ThCr2Si2-type Co2ScSi2; LAK (remark: not checked against measurements); resistivity–mean free path product for transport along a, constant-λ approximation: 18.2 ×10⁻¹⁶ Ω m²; ρλ along the c axis at constant λ: 10.5 ×10⁻¹⁶ Ω m²; ρλ averaged over directions at constant λ: 14.7 ×10⁻¹⁶ Ω m²
Nb5N6 (P63/mcm), r2SCAN structure; hybrid DFT (HSE06); resistivity–mean free path product for transport along a, constant-λ approximation: 21.5 ×10⁻¹⁶ Ω m²; ρλ along the c axis at constant λ: 14.6 ×10⁻¹⁶ Ω m²; resistivity × mean free path (constant MFP, based on direction-averaged conductivity): 18.6 ×10⁻¹⁶ Ω m²
alpha-ThSi2-type LaGe2 (I41/amd), r2SCAN-optimized geometry; hybrid DFT (HSE06); resistivity–mean free path product for transport along a, constant-λ approximation: 20.7 ×10⁻¹⁶ Ω m²; ρλ along the c axis at constant λ: 15.6 ×10⁻¹⁶ Ω m²; resistivity × mean free path (constant MFP, based on direction-averaged conductivity): 18.7 ×10⁻¹⁶ Ω m²
YTe3 (Cmcm), r²SCAN meta-GGA geometry, axes labelled b, c, a from longest to shortest; hybrid DFT (HSE06) (remark: without dispersion, so weakly bound layers or chains may lie too far apart); resistivity–mean free path product for transport along a, constant-λ approximation: 14.0 ×10⁻¹⁶ Ω m²; (ρ₀λ)_b, constant mean free path: 3620 ×10⁻¹⁶ Ω m²; ρλ along the c axis at constant λ: 14.0 ×10⁻¹⁶ Ω m²; resistivity × mean free path (constant MFP, based on direction-averaged conductivity): 20.9 ×10⁻¹⁶ Ω m²
LaPt (Cmcm), r2SCAN structure, axes a < c < b; r2SCAN+SOC; resistivity–mean free path product for transport along a, constant-λ approximation: 11.8 ×10⁻¹⁶ Ω m²; (ρ₀λ)_b, constant mean free path: 20.0 ×10⁻¹⁶ Ω m²; ρλ along the c axis at constant λ: 9.29 ×10⁻¹⁶ Ω m²; resistivity × mean free path (constant MFP, based on direction-averaged conductivity): 12.4 ×10⁻¹⁶ Ω m²
WCoP (Pnma), r2SCAN structure, axes b < a < c; LAK; resistivity–mean free path product for transport along a, constant-λ approximation: 46.1 ×10⁻¹⁶ Ω m²; (ρ₀λ)_b, constant mean free path: 14.8 ×10⁻¹⁶ Ω m²; ρλ along the c axis at constant λ: 22.9 ×10⁻¹⁶ Ω m²; resistivity × mean free path (constant MFP, based on direction-averaged conductivity): 22.6 ×10⁻¹⁶ Ω m²
C54 TiGe2, r2SCAN-relaxed structure, a < b < c; hybrid DFT (HSE06); resistivity–mean free path product for transport along a, constant-λ approximation: 13.4 ×10⁻¹⁶ Ω m²; (ρ₀λ)_b, constant mean free path: 15.3 ×10⁻¹⁶ Ω m²; ρλ along the c axis at constant λ: 15.4 ×10⁻¹⁶ Ω m²; resistivity × mean free path (constant MFP, based on direction-averaged conductivity): 14.6 ×10⁻¹⁶ Ω m²
Na2CdSn (P63/mmc), r2SCAN structure; hybrid DFT (HSE06) (remark: its Fermi surface is small, so slight doping could change this greatly); resistivity–mean free path product for transport along a, constant-λ approximation: 353 ×10⁻¹⁶ Ω m²; ρλ along the c axis at constant λ: 1410 ×10⁻¹⁶ Ω m²; resistivity × mean free path (constant MFP, based on direction-averaged conductivity): 470 ×10⁻¹⁶ Ω m²
anti-ThCr2Si2-type BiLa2O2, r2SCAN-optimized geometry; LAK; resistivity–mean free path product for transport along a, constant-λ approximation: 19.1 ×10⁻¹⁶ Ω m²; ρλ along the c axis at constant λ: 19300 ×10⁻¹⁶ Ω m²; resistivity × mean free path (constant MFP, based on direction-averaged conductivity): 28.7 ×10⁻¹⁶ Ω m²
InPdSr (Pnma), r2SCAN-optimized geometry with lattice parameters b < a < c; LAK; resistivity–mean free path product for transport along a, constant-λ approximation: 25.5 ×10⁻¹⁶ Ω m²; (ρ₀λ)_b, constant mean free path: 11.9 ×10⁻¹⁶ Ω m²; ρλ along the c axis at constant λ: 35.4 ×10⁻¹⁶ Ω m²; resistivity × mean free path (constant MFP, based on direction-averaged conductivity): 19.8 ×10⁻¹⁶ Ω m²
InHg (R-3m), r2SCAN-optimized geometry; LAK; resistivity–mean free path product for transport along a, constant-λ approximation: 9.05 ×10⁻¹⁶ Ω m²; ρλ along the c axis at constant λ: 7.48 ×10⁻¹⁶ Ω m²; resistivity × mean free path (constant MFP, based on direction-averaged conductivity): 8.46 ×10⁻¹⁶ Ω m²
PbCdLi2 (Fm-3m), r2SCAN-optimized geometry; DFT-PBEsol; ρ₀λ figure of merit in the constant-mean-free-path approximation: 11.0 ×10⁻¹⁶ Ω m²